Computed values

V$_{\mathrm{Al}}^{×}$ (site 3 of 6) in InAl$_{6}$P$_{7}$ (space group Cm, no. 8) (42-atom cell, from the pure elements) was studied in DFT (PBE) (remark: doubtful: it includes the strain energy of another functional's geometry), where its formation energy E$_{f}$ equals 5.01 eV. Within DFT-LDA, TiSnSi$_{2}$S$_{8}$ (space group P$\bar{4}$2m, no. 111) (remark: doubtful: it includes the strain energy of another functional's geometry) is found to have a SnSiS$_{4}$–TiSiS$_{4}$ mixing energy (P$\bar{4}$m2 endmembers as reference) of 7.839 meV per atom. Within r2SCAN+rVV10, an atomically thin sheet of 2H-WSSe (2 layers) is found to have a hole effective mass m$_{h}$* harmonically averaged over directions of 1.021 m_0. Within DFT-LDA, Mg$_{2}$ZnAs$_{2}$P$_{4}$ (space group P$\bar{4}$2m, no. 111) (remark: doubtful: the cell and its end members may not have kept one structure) is found to have a Mg$_{3}$As$_{2}$P$_{4}$–Zn$_{3}$As$_{2}$P$_{4}$ mixing energy (P$\bar{4}$3m endmembers as reference) of 1.006 meV per atom.